First-principles data

LDA predicts that CaHfO2F2 (R3m) (-0.8% uniaxial strain along [11-20]) has a calculated band gap E<sub>g</sub> of 5.48 eV.

LDA gives Y2ScAlO6 (P-6m2) a calculated band gap E<sub>g</sub> of 3.06 eV.

PBE predicts that PbZrSe<sub>3</sub> (P6<sub>3</sub>/mmc) (on the lattice of BaZrSe3) has a calculated band gap E<sub>g</sub> of 0.00 eV.

PBE predicts that InAlSe<sub>2</sub> (Cm) (+2% uniaxial strain along [100]) has a calculated band gap E<sub>g</sub> of 0.86 eV.

WC predicts that SiTeO<sub>4</sub> (Cmmm) (at 20 GPa) has a calculated band gap E<sub>g</sub> of 0.00 eV.

HSEsol predicts that Tl<sub>3</sub>SbCl<sub>6</sub> (Fm-3m) (at 6 GPa) has a calculated band gap E<sub>g</sub> of 0.31 eV.

rev-vdW-DF2 predicts that Zn<sub>2</sub>PBr (P-6m2) has a calculated band gap E<sub>g</sub> of 0.00 eV.

PBEsol gives MnCoPd<sub>3</sub>Ni<sub>3</sub> (P-4m2) (+3% biaxial strain in the (100) plane, other dimensions held) a calculated band gap E<sub>g</sub> of 0.00 eV.